First-principles data

r2SCAN+D3(BJ)-ATM gives YScGa2N4 in C2/m a static dielectric constant κ of 38.
DFT-PBEsol gives MgCdSeS in Pmm2 (remark: doubtful) a static dielectric constant κ of 30.
PBEsol+U predicts that copper aluminum gallium telluride (Cu₂AlGaTe₄) in I4̄ (remark: doubtful) has a static dielectric constant κ of 12.
DFT-r2SCAN gives LaNbSe4 in I41/a (remark: doubtful) a static dielectric constant κ of 24.
DFT-r2SCAN predicts that Be₂PN₃ in Cmc2₁ (+1.5% [001] uniaxial strain, lateral dimensions fixed) has a static dielectric constant κ of 9.
DFT-PBEsol gives aluminum gallium sulfide (AlGaS₃) in Cc a static dielectric constant κ of 10.
DFT-r2SCAN predicts that 2H-SiC in P63mc (+1.6% biaxial strain in the (11-20) plane) has a static dielectric constant κ of 10. As measured, unstrained SiC (4H, P63mc) has a static permittivity of 9.66 (300 K).
DFT-PBEsol gives LiHfPdGa in F-43m a static dielectric constant κ of 26.